Calculated properties

[rev-vdW-DF2] Al(CH3)3 adsorbed on Ru(10-15) precovered with 7.4 CH3 per nm², 1.35 nm² cell (remark: this method missed its lab check on clean surfaces; a bond is so stretched that an adsorbate may be little more than its pieces; the layer rearranges into a higher form than its reference, and a lower one may exist; an adsorbed state may be short-lived; it may split as it lands): adsorption energy penalty vs. the clean surface (positive = weaker binding) = 1.51 eV